r2SCAN+rVV10 predicts that the etch step (*N)3Si(NH2) + HF(g) + HF(g) → (*N)2SiF(NH2) + *NH + HF(g) (HF breaking the Si-N back bond, with a second HF as the proton's relay) on NH2/NH-terminated β-Si3N4(10-10) (4.5 NH2/nm², 4.5 NH/nm²) (computational cell spanning 1.32 nm² in the surface plane) (remark: a lower adsorbed state, with the proton already passed, may exist; a proton is already shared or passed in the adsorbed state; the saddle covers only a later part of the step) has a zero-point correction to the activation barrier (from the adsorbed state) of -0.02 eV.

r2SCAN+rVV10 predicts that the reaction O-H* + O-SiH3* → (O)2SiH2* + H2 (later ligand exchange; following O-H* + SiH3(NiPr2) → O-SiH3* + HNiPr2; the grafted Si is bonded to one O of the surface) on amorphous SiO2 surface with an OH density of 4.1 nm⁻² (cell cross-section 1.45 nm² parallel to the surface) (remark: one patch of a glass that a learned potential made) has a zero-point correction to the activation barrier of -0.13 eV and a zero-point correction to the reaction energy (to the separated products) of -0.20 eV.

r2SCAN+rVV10 gives the etch step (*Si)Si(OH)3 + HF(g) → *SiH + SiF(OH)3(g) (HF breaking the last Si-Si back bond) on H-terminated Si(111) (one H per surface Si atom) (computational cell spanning 1.15 nm² in the surface plane) a zero-point correction to the activation barrier (from the adsorbed state) of -0.11 eV, a zero-point correction to the transition-state energy (relative to the separated reactants) of -0.01 eV, a zero-point correction to the adsorption energy before reaction of 0.1 eV and a zero-point correction to the reaction energy (from the separated reactants to the separated products) of 0.00 eV.

r2SCAN+rVV10 predicts that the reaction SiH3CH3(g) → SiH2CH3* + H* (dissociative adsorption; SiH2CH3 goes to the Ge atom and H to the Si atom) at two neighbouring rebonded atoms at a step's foot (bare Si and bare Ge) on otherwise H-covered Si(001)-2×1 with rebonded SB steps (4.73 nm² cell) has a zero-point correction to the activation barrier (from the adsorbed state) of -0.04 eV, a zero-point correction to the transition-state energy (relative to the separated reactants) of -0.02 eV, a zero-point correction to the adsorption energy before reaction of 0.02 eV and a zero-point correction to the reaction energy (from the separated reactants to the product) of 0.04 eV.

r2SCAN+rVV10 gives the etch step *RhF + *F → RhF2(g) (the Rh is an adatom, and takes F from the terrace) on Rh(111) with 4.0×10¹⁴ cm⁻² F adsorbed on the terrace (simulation cell with a 0.99 nm² cross-section parallel to the surface) (remark: its electronic state is in doubt; r2SCAN+rVV10's magnetism here may be an artefact; the saddle may be that of another motion) a zero-point correction to the activation barrier of 0.00 eV.

r2SCAN+rVV10 gives the etch step *Al + *NH2 + HI(g) → *Al-I + NH3(g) (HI turning NH2 into NH3) on AlN(0001) surface with three quarters of its outermost Al atoms capped by NH2 and the remainder by NH3 (computational cell spanning 1.00 nm² in the surface plane) (remark: the polar slab has an unscreened field; the saddle covers only a later part of the step; the saddle may be that of another motion) a zero-point correction to the activation barrier (from the start of the path) of -0.05 eV and a zero-point correction to the transition-state energy (relative to the separated reactants) of 0.19 eV.

r2SCAN+rVV10 predicts that the reaction PH3(g) → PH2* + H* (dissociative adsorption) at two neighbouring atoms of a step's edge (bare C and bare C) on otherwise H-covered 4H-SiC(0001) with bilayer steps (2.62 nm² cell) has a zero-point correction to the activation barrier (from the adsorbed state) of -0.08 eV, a zero-point correction to the transition-state energy (relative to the separated reactants) of 0.08 eV, a zero-point correction to the adsorption energy before reaction of 0.17 eV and a zero-point correction to the reaction energy (from the separated reactants to the product) of 0.19 eV.

r2SCAN+rVV10 gives the reaction O-Hf(NMe2)3* + H2O → O-Hf(NMe2)2(OH)* + HNMe2 (co-reactant's ligand exchange; following O-H* + Hf(NMe2)4 → O-Hf(NMe2)3* + HNMe2; the grafted Hf is bonded to two O and one OH of the surface) on hydroxylated ZrO2 (monoclinic) (001), 7.5 bridging OH/nm^2 (cell cross-section 1.07 nm² parallel to the surface) a zero-point correction to the activation barrier (from an intermediate) of -0.01 eV, a zero-point correction to the transition-state energy (relative to the separated reactants) of 0.08 eV, a zero-point correction to the adsorption energy before reaction of 0.15 eV and a zero-point correction to the reaction energy (from the separated reactants to the separated products) of 0.13 eV.

r2SCAN+rVV10 gives the etch step *NH + HF(g) → F (on 1 Ti) + *NH-H (HF splitting its H-F bond; once the site has reacted with 1 HF) on bare (100) facet of TiN (simulation cell with a 1.16 nm² cross-section parallel to the surface) a zero-point correction to the activation barrier (from the adsorbed state) of -0.03 eV, a zero-point correction to the transition-state energy (relative to the separated reactants) of 0.00 eV, a zero-point correction to the adsorption energy before reaction of 0.03 eV and a zero-point correction to the reaction energy (from the separated reactants to the product) of 0.12 eV.

r2SCAN+rVV10 gives the etch step COF2(g) → COF (on 1 Ge) + F (on 1 Ge) (COF2 breaking its C-F bond) on Ge(100) (clean, p(2×2), buckled dimers) (computational cell spanning 1.28 nm² in the surface plane) a zero-point correction to the activation barrier (from the adsorbed state) of -0.03 eV, a zero-point correction to the transition-state energy (relative to the separated reactants) of -0.03 eV, a zero-point correction to the adsorption energy before reaction of 0 eV and a zero-point correction to the reaction energy (from the separated reactants to the product) of -0.04 eV.